DFT results

Sr4BiPO [I4mm]; r²SCAN; n (E ⊥ c): 2.708; n (E ∥ c): 2.614